Calculated properties

Calculations on gaseous Fe(NO)2 (name: dinitrosyliron) with ωB97M-V//ωB97X-D3(BJ) (remark: not checked against measurements; unsure, as CCSD(T) disagrees; spin-contaminated; not a one-electron transition, so may not be a spectrum's first strong band) yield a vertical ionization energy of 9.51 eV.
Calculations on the second transition state for cleavage of the Si–O bond in the SiO<sub>2</sub> cluster model Si(OH)<sub>2</sub>F-OSiH<sub>3</sub> by OH⁻ in water (3 further explicit waters, etchant at 1 mol/L, associative path; at this point: Si-O breaks) with ωB97M-V/SMD//B3LYP-D4 yield a Si-O Wiberg bond order (bond to the leaving group) of 0.20, an intrinsic atomic orbital charge on the central Si of 1.94 e and an intrinsic atomic orbital charge on the leaving O of -1.04 e.